compound, symmetry, system, theory, remark, surface energy per unit area [J/m²]
Sc3Ir2Co (10-10), "P-3m1, trigonal", 11.6 Å thick film, SOGGA, doubtful: it includes the strain energy of another functional's geometry, 2.31
Ta3Mo, Pmma, "(100) surface, 9.2 Å film", r2SCAN+SOC, doubtful: it includes the strain energy of another functional's geometry, 2.70
HfPo (11-20), "P63/mmc, hexagonal", 9.3 Å thick film, WC, -, 0.87
ordered Pb2CdS1.5Se1.5 (010), "C2/m, monoclinic", 6.2 Å thick film, r2SCAN+rVV10+SOC, doubtful: it includes the strain energy of another functional's geometry, 0.65
NbVMo3 (001), "Cmcm, orthorhombic", 4.4 Å thick film, PET-OMAD-S (machine-learned potential), -, 2.67
In2Se (11-20), "P-3m1, trigonal", 8.1 Å thick film, r2SCAN, -, 0.24
HoCuAs2 (100), "P4/nmm, tetragonal", 3.9 Å thick film, PBEsol, -, 1.07
Sc2Au3In (10-10), "P-3m1, trigonal", 8.2 Å thick film, r2SCAN, -, 1.16
FePtNi2, I-4m2, "(100) surface, 5.4 Å film", PET-OMat-S (machine-learned potential), -, 2.29
Fr2NaInF6, Fm-3m, "(110) surface, 6.4 Å film", HSE06, -, 0.29
ordered Ga0.25Al0.75As0.5Sb0.5 (11-20), "P3m1, trigonal", 10.4 Å thick film, PBEsol, -, 0.53
Cd4ZnS5, Imm2, "(010) surface, 10.2 Å film", HSE06, -, 0.41